Calculated properties

Sn₆NbOF₁₅ [Cc] was studied in r2SCAN, where its conduction-band density-of-states effective mass equals 21 m₀, its effective density of states for electrons at T = 300 K equals 2.5e+21 per cm³, its energy difference between the first and second conduction bands equals 0.00 eV, its hole effective mass equals 4.1 m₀, its mdh* equals 6.0 m₀ and its 300 K effective density of valence-band states NV equals 3.7e+20 per cm³.
Within HSE06, CaPdAs [Pnma] is found to have a calculated VBM–CBM gap of 0.46 eV.